Simulation summary

wurtzite ZnO(0001) carrying 5.6 bridging OH groups per nm², etch step *Zn + *OH + HF(g) + NH3(g) → *Zn-F + H2O(g) + NH3(g) (HF turning OH into H2O, with NH3 as the proton's relay), A_cell = 1.08 nm² / r2SCAN+rVV10 (remark: not checked against measurements; a better way to the gas may need less; the polar slab has an unscreened field) / energy required to desorb both gaseous products: 2.04 eV